CoSi2 (cobalt disilicide) [Fm-3m, #225], V_{Co} migration, self-diffusion
functional: optB86b-vdW on r2SCAN geometries
remark: not checked against measurements; activation energies built on it missed their lab check
Em (3D): 2.40 eV

amorphous GaZnO_x (Ga/Zn = 1/1), O atom (neighbours Ga at 1.85 Å (which has 3 O), Ga at 1.90 Å (4 O), Zn at 1.96 Å (4 O); 3.06 Å from the defect) at an O vacancy (charge +1; the missing O was bonded to 1 Ga and 3 Zn; nearest metals Ga at 1.8 Å, Zn at 2.1 Å, Zn at 2.7 Å, Ga at 2.8 Å and Zn at 3.1 Å)
functional: HSE06 on r2SCAN geometries
remark: not checked against measurements; a learned potential made the glass; this form is never the stable one in HSE06
¹⁷O isotropic hyperfine coupling constant: -44.8 MHz
¹⁷O hyperfine tensor eigenvalue closest to zero: -32.7 MHz
intermediate-magnitude ¹⁷O A-tensor principal component: -33.4 MHz
¹⁷O hyperfine principal value (largest in magnitude): -68.2 MHz

amorphous InZnO_x (In/Zn = 1/5), O atom (neighbours Zn at 1.82 Å (which has 3 O), Zn at 1.96 Å (4 O), Zn at 1.99 Å (5 O); 2.85 Å from the defect) with the most spin in its sphere at an O vacancy (charge +1; the missing O was bonded to 1 In and 4 Zn; nearest metals Zn at 2.0 Å, Zn at 2.0 Å, Zn at 2.0 Å, In at 2.5 Å and Zn at 2.7 Å)
functional: r2SCAN
remark: a learned potential made the glass; it may ionize in a larger cell; this form is never the stable one in HSE06
local s spin magnetization inside the PAW sphere: 0.005 electrons
p contribution to the atom's net spin in its projector augmented-wave (PAW) sphere: 0.086 electrons

the gas-phase dissociation PtOF2 → PtF2 + O
functional: B2GP-PLYP-D3(BJ)//ωB97X-D3(BJ)
remark: not checked against measurements
bond dissociation energy D_0: 2.45 eV

amorphous InGaZnO4 of low density (4.75 g/cm³), O atom (bonded to 2 In, 1 Ga and 1 Zn; 2.85 Å from the defect) at an O vacancy holding two H (charge +2; as one H on metal and a hydroxyl; the missing O was bonded to 2 In, 1 Ga and 1 Zn; nearest metals Zn at 2.0 Å, Ga at 2.1 Å, In at 2.6 Å, In at 2.7 Å and Ga at 3.3 Å)
functional: HSE06 on r2SCAN geometries
remark: such values missed their lab check; a learned potential made the glass
¹⁷O C_Q: 3.02 MHz

TaAl3 (tantalum trialuminide) [I4/mmm, #139], cleavage along the (001) plane, D022 structure, cut between atomic planes 2.12 Å apart, with Al outermost on one side and Ta and Al on the other
functional: r2SCAN
dangling-bond density of the as-cut surface: 54.5 per nm²
longitudinal elastic constant normal to the plane: 303 GPa

a-In–Ga–Zn–O with cation ratio In:Ga:Zn = 5:1:6, O atom (bonded to 2 In and 2 Zn at 2.01 to 2.22 Å), undefected host, quenched structure no. 1
functional: LAK on r2SCAN geometries
remark: such values missed their lab check; a learned potential made the glass
¹⁷O C_Q: 1.87 MHz

4H-SiC [P63mc], Zr on C's site, 4H polytype, quasi-cubic (k) C site, charge +1, 1 unpaired electron, Zr relaxed off the site, no free-carrier scattering, 1e20 defects/cm³, averaged over directions
functional: PBEsol (partly with r2SCAN force constants) + T-matrix and Boltzmann transport
remark: the same calculation in r2SCAN missed its lab check on dopants that give free carriers; the defect's scattering is probably a little low; leaves out scattering by the defect's spin or reorientation; from a small supercell, whose images affect the defect strongly
κL reduction at room temperature: 71 %
additional thermal resistivity at room temperature: 5.8 m K/kW

a regular Si-Si bond near the interface of SiO2 on Si(001) (model 3), 1.6 Å into the Si from interface 1
functional: r2SCAN
remark: one site in one model; shallow levels aren't counted
most stable charge state over the full Si bandgap: 0.00 e

the gas-phase ion-pair formation e⁻ + SiPh(OMe) → SiPh⁺ + OCH3⁻ + e⁻
functional: B2GP-PLYP-D3(BJ)//ωB97X-D3(BJ)
remark: not checked against measurements
minimum energy thermochemically required for the reaction at 0 K: 9.69 eV

one S atom on free-standing graphene with a single C vacancy, at the transition state for passing through
functional: r2SCAN+rVV10
net spin magnetisation: 0.00 Bohr magnetons

bare GaAs(001)-c(4×4)α, neutral In atom on Ga's site, surface cell area 1.28 nm²
functional: r2SCAN+rVV10
remark: this method missed its lab check
segregation energy from layer 9 to the surface layer, negative if favorable: -0.19 eV
segregation energy from the ninth atomic layer to the third atomic layer (negative if favourable): -0.18 eV
segregation energy from the ninth atomic layer to the fifth atomic layer (negative if favourable): -0.02 eV
segregation energy from the ninth atomic layer to the seventh atomic layer (negative if favourable): -0.03 eV

polar orthorhombic (Pca21) ZrO2 with Al on 12.5% of the cation sites and compensating vacancies on 3.12% of the O sites, stress-free, one quasi-random Zr28Al4O62 cell
functional: LDA
remark: not checked against measurements; the polar phase is strongly distorted
calculated band gap (counting any defect levels): 3.75 eV

gas-phase reaction Ir(acac)3 → Ir(acac)2(CH3) + CH3C(O)CHCO, acac: acetylacetonate
functional: transition-state theory on PBE0-D3(BJ) with Lindemann falloff
remark: the same calculation in ωB97M-V missed its lab check on main-group rates; a bond opens before this saddle, over an unknown barrier
log10 of the upper limit to the rate constant in s⁻¹ at 300 °C in 100 Pa of N2: -18.8

gaseous N,N'-diisopropylformamidine (HiPr-fmd), C atom (bonded to 3 H and C; the higher in binding energy of 2 such; one of 2 alike), isolated molecule
functional: PBEsol ΔSCF on r2SCAN+rVV10 geometries
C 1s core ionization energy (vacuum-level reference, calibrated using one measured peak): 290.26 eV
EB(C 1s) − EB(C 1s of C bonded to 4 H in gas-phase CH4): -0.58 eV

EtSH adsorbed on bare monoclinic ZrO2(-111), adsorbed without dissociation, 0.75/nm²
functional: RPA@PBEsol//r2SCAN+rVV10
remark: not checked against measurements
adsorption energy E_ads (negative = exothermic): -0.90 eV

the reaction NbH3Cp2* + H* → NbH3(Cp)* + CpH* on Si-terminated NbSi2(10-12)
functional: harmonic transition-state theory on r2SCAN+rVV10//rev-vdW-DF2
remark: the same calculation in rev-vdW-DF2 missed its lab check on barriers; the saddle is only one stage's, and another may be higher; the barrier may be far too high, as the path may not begin at the reactant's lowest pose; DFT didn't follow the whole path
log₁₀(k1/s⁻¹), forward step, per site with θ = 1 for each adsorbed reactant, T = 200 °C: -4.0
log₁₀(k1/s⁻¹), forward step, per site with θ = 1 for each adsorbed reactant, T = 300 °C: -1.2
log₁₀(k1/s⁻¹), forward step, per site with θ = 1 for each adsorbed reactant, T = 400 °C: 0.7

atomic H on NH-precovered Mo(110) (12.5 NH/nm²), 1.12 nm² surface supercell
functional: r2SCAN+rVV10//rev-vdW-DF2
remark: the same calculation in rev-vdW-DF2 missed its lab check on clean surfaces
formation energy referenced to gas-phase H2: -0.48 eV
coverage-induced change in adsorption energy from the clean surface (positive if weaker): 0.33 eV

isolated neutral He–Zn diatomic system, lowest state found, a positive value means Zn is the positive end of the dipole
functional: scalar-relativistic r2SCAN
dipole moment with the atoms 0.6 Å apart: -3.70 D
dipole moment with the atoms 0.7 Å apart: -4.24 D
dipole moment with the atoms 0.8 Å apart: -4.47 D
dipole moment with the atoms 0.9 Å apart: -4.46 D
dipole moment with the atoms 1 Å apart: -4.32 D
dipole moment with the atoms 1.1 Å apart: -4.11 D

gas-phase dissociation Zr(OEt) → Zr + OEt
functional: ωB97M-V//ωB97X-D3(BJ)
remark: not checked against measurements; an atom's spin-orbit lowering may be too small; a structure keeps a stray imaginary mode
bond dissociation energy D_0: 4.72 eV

amorphous Al2O3 with 7.2 OH/nm², tetrakis(tert-butoxo)hafnium adsorbed, 10 Pa gas pressure, 2.22 nm² cell
functional: transition-state theory on r2SCAN+rVV10
remark: not checked against measurements; includes a surface proton's move; one patch of a glass that a learned potential made; the slab has a lower form
log10(θ) at adsorption-desorption equilibrium for the intact molecule, 250 °C, reactions ignored: -0.5

amorphous GaZnO_x (Ga/Zn = 1/2), Zn atom (bonded to 4 O; 3.57 Å from the defect) at interstitial H (charge -1; as H on metal; nearest metals Zn at 1.6 Å, Zn at 1.7 Å, Zn at 2.9 Å, Ga at 3.0 Å and Zn at 3.2 Å)
functional: LAK on r2SCAN geometries
remark: such values missed their lab check; a learned potential made the glass; usually not the lowest form at this charge
nuclear quadrupole coupling constant C_Q of ⁶⁷Zn: 27.7 MHz

bare Ir(111), surface Ir atom (bonded to 9 Ir, and to Cl of the adsorbate; 0.1 Å above the adsorbate-free surface's top heavy atom; one of 2 alike) beside intact adsorbed MoCl5, coverage 0.98 per nm²
functional: r2SCAN on r2SCAN+rVV10 geometries
remark: may be in another magnetic state
atoms-in-molecules (AIM) charge on Ir in the ground state: 0.10 e
Ir Bader charge (core-hole state, incl. hole charge): -0.06 e

gas-phase formation of Ti(CH3O)F3 and HF from TiF4 and CH3OH by protonolysis
functional: transition-state theory with Eckart tunneling on CCSD(T)//ωB97X-D3(BJ)
remark: the same calculation in ωB97M-V missed its lab check on rates; its basis overbinds saddles with such heavy atoms, so the barrier is probably too low
log₁₀ of the rate coefficient in cm³ molecule⁻¹ s⁻¹ at 100 °C in the high-pressure limit: -15.2
log₁₀ of the rate coefficient in cm³ molecule⁻¹ s⁻¹ at 200 °C in the high-pressure limit: -14.8
log₁₀ of the rate coefficient in cm³ molecule⁻¹ s⁻¹ at 300 °C in the high-pressure limit: -14.6
log₁₀ of the rate coefficient in cm³ molecule⁻¹ s⁻¹ at 400 °C in the high-pressure limit: -14.4

monoclinic hafnium(IV) oxide [P21/c, #14], C–C defect pair (C_{O}–C_{O}), charge +1, spin 1/2, on the O site with 3 Hf at a mean 2.08 Å and the O site with 3 Hf at a mean 2.08 Å, about C1 symmetry, nucleus: O with 4 Hf at 2.10 to 2.29 Å, 3.63 Å from the atom with the most spin
functional: PBEsol on HSE06 geometries
isotropic hyperfine parameter a for ¹⁷O: -4.04 MHz
¹⁷O axial hyperfine parameter b with A∥ = a + 2b: -1.99 MHz
e²qQ/h for ¹⁷O: 0.67 MHz
atomic spin population (Voronoi partitioning): 0.017 electrons

tetragonal P42/nmc HfO2 with Sn substituting 6.25% of the cations, epitaxial constraint: polar phase (111), biaxial strain 0%, orientation of lowest energy for this phase, 1 SQS, Hf30Sn2O64
functional: PBEsol
remark: not checked against measurements; the tetragonal cell is distorted, and is tetragonal only on average
mean high-frequency relative permittivity: 5.13

polar o-ZrO2 co-doped with cation-site Gd (6.25%) and anion-site F (3.12%), stress-free, one Zr30Gd2O62F2 SQS, most favourable unconstrained ferroelectric reversal path identified in a cell of 32 f.u.
functional: LDA
remark: not checked against measurements
switching barrier Eb: 29.6 meV per formula unit

bare Cu(111) slab, HfCl4 adsorbed, 0.88 nm² surface unit cell
functional: rev-vdW-DF2//r2SCAN+rVV10
remark: this method missed its lab check on desorption
E_ads of the molecule (negative = bound): -0.72 eV

Zr3Cu4Si2 [P-62m, #189], after r2SCAN structural relaxation
functional: r2SCAN
a-axis ρ₀λ figure of merit in the constant-mean-free-path approximation: 32.0 ×10⁻¹⁶ Ω m²
ρ₀λ product along c (constant mean free path approximation): 29.4 ×10⁻¹⁶ Ω m²
product of bulk resistivity and electron mean free path ρ0λ (constant λ, conductivity averaged over directions): 31.1 ×10⁻¹⁶ Ω m²

β-ZrF4(100) with one ZrF4 adunit, reaction Zr(PMe3)* + 4 F* → ZrF4(PMe3)(g) at the added Zr atom (originally bonded to 6 F), surface unit cell of 1.54 nm²
functional: rev-vdW-DF2//r2SCAN+rVV10
remark: not checked against measurements; a state may be metastable
energy required for desorption of the etch product: 1.85 eV

(100) facet of CoSi, Co/Si-terminated, with adsorbed CH3O, 1.17 nm² surface supercell
functional: r2SCAN+rVV10//rev-vdW-DF2
remark: not checked against measurements; the energy of spin polarization is rev-vdW-DF2's; the slab's lower magnetic state isn't used
adsorbate formation energy, averaged over all adsorbates at 0.9/nm², with respect to CH4(g), H2O(g) and H2(g): 0.12 eV
adsorbate formation energy, averaged over all adsorbates at 6.0/nm², with respect to CH4(g), H2O(g) and H2(g): 0.31 eV

NH2/NH-terminated amorphous Si3N4 (4.3 NH2/nm², 4.3 NH/nm²), MoO2Cl2 adsorbed on a full inhibitor layer of pivalic acid (bound by tBuCOOH + NH2* → C5H9O2* + NH3; 3.4 per nm²), less one molecule per cell,, 1.16 nm² surface unit cell
functional: optB88-vdW//r2SCAN+rVV10
remark: not checked against measurements; one patch of a glass that a learned potential made; the slab has a lower form
E_ads of the molecule (negative = bound): -1.11 eV